First-principles data

bare Ru(0001) versus methylated amorphous SiO2 (SiOCH model) with 2.8 Si-CH3 per nm² and 1.4 OH per nm², initial uptake of dicarbonyl(cyclopentadienyl)cobalt after the inhibitor acetylacetone (enol) (100 Pa; a layer with a one-molecule gap in each cell wherever it stays), precursor at 10 Pa by transition-state theory on rev-vdW-DF2//r2SCAN+rVV10 (no better than guessing on published processes) (remark: this method missed its lab check on sticking probabilities; first steps on ideal surfaces, not a film's selectivity; one patch of a glass that a learned potential made; the slab may have a lower form; this approach missed its lab check on selectivity; uptake on Ru(0001) is rough) -> log10 of the uptake rate on Ru(0001) over that on SiOCH (150 °C) 18.3, log10 of the uptake rate on Ru(0001) over that on SiOCH (250 °C) 15.6, log10 of the uptake rate on Ru(0001) over that on SiOCH (350 °C) 13.8